Task: estimate the rev-vdW-DF2//r2SCAN+rVV10 result for the reaction In* + 3 F* + 3 HBr(g) → In vacancy + InBr3(g) + 3 HF(g) at a top In atom (originally bonded to 6 F) on InF3 (01-12) (1.17 nm² cell) (remark: r2SCAN+rVV10 missed its lab check on which materials etch).
Answer: overall reaction energy per atom removed 1.90 eV

Task: estimate the rev-vdW-DF2//r2SCAN+rVV10 result for the reaction Hf* + 4 F* + Hacac(g) → HfF3(acac)(g) + HF(g) at the added Hf atom (originally bonded to 6 F) on HfF4(100) + 1 HfF4 unit (1.52 nm² cell) (remark: r2SCAN+rVV10 missed its lab check on which materials etch).
Answer: overall reaction energy per atom removed 1.21 eV

Task: estimate the ωB97M-V//r2SCAN+rVV10 result for the etch reaction ZnO(s) + 2 HCl(g) + 2 NMe3(g) → ZnCl2(NMe3)2(g) + H2O(g) of bulk ZnO (space group P63mc) (remark: only r2SCAN+rVV10 has a lab check's verdict).
Answer: overall reaction energy per atom removed -2.16 eV

Q: What does RPBE//r2SCAN+rVV10 give for the reaction Al* + 3 F* + 3 Ga(NMe2)3(g) → Al vacancy + Al(NMe2)3(g) + 3 GaF(NMe2)2(g) at a top Al atom (originally bonded to 5 F) on AlF3 in amorphous form (1.39 nm² cell) (remark: r2SCAN+rVV10 missed its lab check on which materials etch; one site of one small amorphous model)?
A: The overall reaction energy per atom removed is 3.09 eV.